rhombohedral SnCdSeTe (space group R3m), neutral Te vacancy, 28-atom host supercell, chemical potentials taken from the elemental phases
functional: DFT-r2SCAN
formation energy: 1.8 eV

orthorhombic AlIn3PAs3 (space group Amm2)
functional: PW91
calculated band gap: 0.2 eV

Cr, (111)-oriented slab, ≈11 Å thick, Cr → Mn substitution at the outermost Cr sites
functional: DFT-PBEsol
mean distance to the nearest neighbour: 2.329 Å
height between the outermost atoms: 10.04 Å
distance from a replaced site to the nearest atom of the rest of the film: 2.160 Å

MgCd2ZnTe3S (space group P1)
functional: PET-OMat-S (machine-learned potential)
formation energy: -0.6 eV/atom

hexagonal Pd2Ge (space group P-62m)
functional: PET-OMat-S (machine-learned potential)
volume: 15 Å³/atom

wurtzite MgS (space group P63mc)
functional: HSE06@PBE
calculated band gap: 4.5 eV

monoclinic ZrTi3S8 (space group Cm)
functional: DFT-PBEsol
volume: 20 Å³/atom

orthorhombic Ga3P2As(010) surface (space group Imm2), 11.7 Å thick
functional: DFT-PBEsol
surface energy: 0.9 J/m2

cubic Al3GaN4 (space group Pm-3m)
functional: CHGNet 0.3.0 (machine-learned potential)
energy of mixing from AlN and GaN in the Fm-3m structure: 19.55 meV/atom

orthorhombic SrTaNb2O6 (space group Amm2), H-on-O substitution (next to 2 Nb), 1/18 substitution
functional: r2SCAN+SOC
remark: doubtful: the average over energy may be far from the value at the Fermi level itself, and can even change the other way
density of states within about 0.4 eV of the Fermi level: 0.332 states/eV per atom

trigonal PtSeTe(11-20) surface (space group P3m1), 5.9 Å thick
functional: PW91
remark: doubtful: it includes the strain energy of another functional's geometry
surface energy: 0.7 J/m2

monoclinic Na2LiBi3S6 (space group C2/m)
functional: DFT-PBEsol
calculated band gap: 1.3 eV

orthorhombic Ta4WC5(010) surface (space group Immm), 6.6 Å thick
functional: PET-OMat-S (machine-learned potential)
surface energy: 1.0 J/m2

Ge3Si3P4As2, nanosheet
functional: DFT-PBE
remark: doubtful
electron affinity: 3.9 eV

wolframite InTaO4 (space group P2/c), neutral Ta vacancy, 24-atom cell
functional: DFT-HSE06
calculated widest gap near the Fermi level: 1.823 eV
calculated gap between filled and empty levels: 0.630 eV
net spin moment of the cell: 5 μB
largest spin moment on one atom: 0.784 μB

Ni4TiSi3 (space group R3)
functional: revTPSS
density of states within about 0.4 eV of the Fermi level: 0.589 states/eV per atom

trigonal MgZnO2 (space group P3m1), Fe-on-Zn substitution (site 1 of 2), 1/8 substitution
functional: DFT-PBEsol
substitution energy: 1.6 eV

TiO2, (100)-oriented slab, with a thickness of about 9 Å
functional: r2SCAN+rVV10
electron affinity: 5.3 eV

hexagonal SnSiC2(10-10) surface (space group P6_3mc), 14.5 Å thick
functional: DFT-PBE
mean distance to the nearest neighbour: 1.944 Å
distance between the film's outermost nuclei: 13.57 Å
shortest distance between two atoms: 1.738 Å

InSbSeSTe, nanosheet
functional: HSEsol
calculated band gap: 1.1 eV

tetragonal Rb2ClBr (space group P4/mmm)
functional: PBE+D3
volume: 41 Å³/atom

AuCuSb (space group Pmm2), (010) surface, 14.7 Å film
functional: DFT-r2SCAN
density of states within about 0.2 eV of the Fermi level: 0.319 states/eV per atom

monoclinic LiPS3(110) surface (space group C2/m), 11.3 Å thick
functional: DFT-PBE
surface energy: 0.0 J/m2

Hg2ZnTe3, (010)-oriented slab, slab thickness ca. 13 Å, Miller indices {110} in the underlying cubic lattice, S substitution at the outermost Te positions
functional: DFT-PBEsol
calculated smallest direct gap: 0.305 eV